Computed values

At the transition-state theory with Eckart tunneling on ωB97M-V//ωB97X-D3(BJ) level, the gas-phase reaction MoO2Br2 + Si(NH2)(OSiH3)3 → MoO2(NH2)Br + SiBr(OSiH3)3 (second reactant: a molecular model of an amino group on oxide; surface modeled: silicon oxynitride) (remark: not checked against measurements; another of the model's groups binds in the highest saddle, which may lie too low) shows a log10(k_∞/cm³ molecule⁻¹ s⁻¹) at 100 °C of -22.1, a log10(k_∞/cm³ molecule⁻¹ s⁻¹) at 200 °C of -21.3, a log10(k_∞/cm³ molecule⁻¹ s⁻¹) at 300 °C of -20.8 and a log10(k_∞/cm³ molecule⁻¹ s⁻¹) at 400 °C of -20.4.
According to PBEsol + Landauer transport, Cu-decorated Σ7 (21-30)[0001] STGB of HCP Ru (substituted for Ru, areal solute concentration 3.28 atoms/nm²) (remark: the same calculation in r2SCAN missed its lab check on pure metals' clean boundaries; the solute changed the boundary's structure; may not be converged) has an impurity-induced excess boundary resistance (resistance × area) of 0.013 fΩ m², an areal resistance of 0.592 fΩ m², a mean electron reflectivity of 46.3 % and a specific Landauer conductance (per unit area) of 0.7820 ×10¹⁵ S/m².